First-principles data

Crystal	Space group	System	Method	Remark	Result
m-zirconium(IV) oxide	-	pair made of oxygen-site chlorine and zirconium-site hafnium, charge 0, spin 1/2, on the O site with 3 Zr at a mean 2.09 Å, about C1 symmetry, nucleus: Zr with 7 O at 2.06 to 2.30 Å, 3.3 Å from the atom with the most spin	HSE06	-	net spin within the atom's Voronoi cell 0.019 electrons; spin-up minus spin-down s occupation in the atom's PAW sphere 0.001 electrons; d-projected spin magnetization within the atom's PAW sphere 0.013 electrons
hafnium zirconate	Pc, monoclinic	pair made of oxygen-site carbon and oxygen-site carbon, polar orthorhombic phase, Hf and Zr in alternate (001) planes, charge -1, spin 1/2, on the O site with 2 Hf and 2 Zr at a mean 2.19 Å and the O site with 2 Hf and 2 Zr at a mean 2.19 Å, about C1 symmetry, nucleus: Hf with 6 O at 2.04 to 2.42 Å and 1 C at 2.56 Å, 2.56 Å from the atom with the most spin	PBEsol on HSE06 geometries	this charge is never the stable one	net spin within the atom's Voronoi cell 0.054 electrons
monoclinic hafnium(IV) oxide	P21/c, monoclinic	pair made of hafnium-site tin and lithium at an interstitial site, charge 0, spin 1/2, about C1 symmetry, nucleus: Hf with 7 O at 2.03 to 2.27 Å, 3.94 Å from the atom with the most spin	DD-PBE0 on HSE06 geometries	this charge is never the stable one	net spin within the atom's Voronoi cell 0.012 electrons
germanium	-	substitutional chromium, at the measured lattice, charge 0, spin 1, about Td symmetry, nucleus: Cr with 4 Ge at 2.47 to 2.48 Å, part of the defect and with the most spin	DD-PBE0 on HSE06 geometries	may be spin-contaminated	net spin within the atom's Voronoi cell 3.154 electrons
4H-carborundum	-	silicon-site rhodium, 4H polytype, charge 0, spin 1/2, on the hexagonal site of Si, about Cs symmetry, nucleus: Si with 4 C at 1.86 to 1.88 Å, 3.12 Å from the atom with the most spin	r²SCAN on HSE06 geometries	-	net spin within the atom's Voronoi cell 0.024 electrons
aluminium nitride	-	pair made of aluminum-site germanium and aluminum-site zirconium, charge -1, spin 1/2, about Cs symmetry, nucleus: Zr with 4 N at 2.01 to 2.28 Å and 1 Ge at 2.60 Å, part of the defect and with the most spin	DD-PBE0 on HSE06 geometries	-	net spin within the atom's Voronoi cell 0.475 electrons
zinc-blende GaP	F-43m	Te on P's site next to a vacancy of Ga, charge -1, spin 1/2, about Cs symmetry, nucleus: Ga with 4 P at 2.33 to 2.39 Å, 5.88 Å from the atom with the most spin, mean of 2 alike	HSE06	-	net spin within the atom's Voronoi cell 0.009 electrons; spin-up minus spin-down s occupation in the atom's PAW sphere 0.001 electrons; integrated p spin density inside the atomic PAW sphere 0.007 electrons; d-projected spin magnetization within the atom's PAW sphere 0.002 electrons
elemental silicon	-	pair made of substitutional gold and iron at an interstitial site, charge 0, spin 3/2, about Cs symmetry, nucleus: Au with 4 Si at 2.33 to 2.47 Å and 1 Fe at 2.56 Å, part of the defect, 2.56 Å from the atom with the most spin	HSE06	-	net spin within the atom's Voronoi cell -0.040 electrons; spin-up minus spin-down s occupation in the atom's PAW sphere 0.001 electrons; integrated p spin density inside the atomic PAW sphere -0.013 electrons; d-projected spin magnetization within the atom's PAW sphere -0.027 electrons
cubic diamond (carbon)	-	substitutional platinum, charge -2, spin 1, about C3v symmetry, nucleus: C with 4 C at 1.48 to 1.56 Å and 1 Pt at 2.52 Å, 2.52 Å from the atom with the most spin, mean of 3 alike	r²SCAN on HSE06 geometries	the ground state is unsure	net spin within the atom's Voronoi cell 0.019 electrons
corundum (aluminum(III) oxide)	-	pair made of oxygen-site carbon and aluminum-site silicon, charge 0, spin 1/2, about C1 symmetry, nucleus: Si with 5 O at 1.79 to 1.99 Å and 1 C at 1.80 Å, part of the defect, 1.8 Å from the atom with the most spin	PBEsol on HSE06 geometries	-	net spin within the atom's Voronoi cell 0.013 electrons
bixbyite yttrium sesquioxide	-	yttrium-site bismuth, charge -3, spin 1/2, on the Y site with 6 O at a mean 2.28 Å, about C1 symmetry, nucleus: Bi with 2 O at 2.36 to 2.41 Å, part of the defect and with the most spin	HSE06	this charge is never the stable one	net spin within the atom's Voronoi cell 0.488 electrons; spin-up minus spin-down s occupation in the atom's PAW sphere -0.001 electrons; integrated p spin density inside the atomic PAW sphere 0.319 electrons; d-projected spin magnetization within the atom's PAW sphere 0.006 electrons
rutile SnO2	P42/mnm	Mn on Sn's site, charge +1, spin 2, about C2v symmetry, nucleus: Sn with 6 O at 2.05 to 2.11 Å, 3.7 Å from the atom with the most spin, mean of 4 alike	r²SCAN on HSE06 geometries	-	net spin within the atom's Voronoi cell 0.001 electrons
zinc-blende GaAs	F-43m	As on Ga's site next to Be on Ga's site, charge 0, spin 1/2, about Cs symmetry, nucleus: Ga with 4 As at 2.45 to 2.46 Å, 10.14 Å from the atom with the most spin	HSE06	-	net spin within the atom's Voronoi cell 0.010 electrons; spin-up minus spin-down s occupation in the atom's PAW sphere 0.004 electrons; integrated p spin density inside the atomic PAW sphere 0.005 electrons
gallium mononitride	-	pair made of gallium-site manganese and nitrogen-site oxygen, charge 0, spin 5/2, about Cs symmetry, nucleus: Mn with 3 N at 2.05 Å and 1 O at 2.16 Å, part of the defect and with the most spin	HSE06	-	net spin within the atom's Voronoi cell 4.587 electrons; spin-up minus spin-down s occupation in the atom's PAW sphere 0.031 electrons; integrated p spin density inside the atomic PAW sphere 0.066 electrons; d-projected spin magnetization within the atom's PAW sphere 4.329 electrons
zinc-blende SiGe	F-43m	Ni on Si's site, an ordered alloy, charge -1, spin 1/2, about Cs symmetry, nucleus: Si with 4 Ge at 2.39 to 2.41 Å, 3.94 Å from the atom with the most spin, mean of 2 alike	DD-PBE0 on HSE06 geometries	not the lowest state that a search found; not HSE06's ground state	net spin within the atom's Voronoi cell 0.040 electrons
alpha-quartz silicon(IV) oxide	P3221, trigonal	silicon-site cadmium, charge +2, spin 2, about C2 symmetry, nucleus: Si with 4 O at 1.60 to 1.63 Å, 3.44 Å from the atom with the most spin, mean of 2 alike	DD-PBE0 on HSE06 geometries	a lower, rearranged state exists; the ground state is unsure	net spin within the atom's Voronoi cell -0.001 electrons
β-Ga2O3	C2/m	Li on Ga's site next to Sn on Ga's site, charge 0, spin 1/2, on the Ga site with 6 O at a mean 2.00 Å and the Ga site with 6 O at a mean 2.00 Å, about C1 symmetry, nucleus: Sn with 6 O at 1.96 to 2.14 Å, part of the defect, 4.79 Å from the atom with the most spin	r²SCAN on HSE06 geometries	-	net spin within the atom's Voronoi cell 0.000 electrons